Calculated properties

| formula | functional | remark | result |
|---|---|---|---|
| PtSn (10-10) grown on Ca (100) | r2SCAN+rVV10 | - | work per unit area to separate the interface into two free surfaces 2.11 J/m²; d_min (film–substrate) 2.92 Å; work function difference (PtSn minus Ca) 1.66 eV |
| P63/mmc Mg(0001) on Pnma SrZrO3(010), fit 4 | r2SCAN+rVV10 | this method failed a lab check: work of separation | work per unit area to separate the interface into two free surfaces 0.853 J/m² |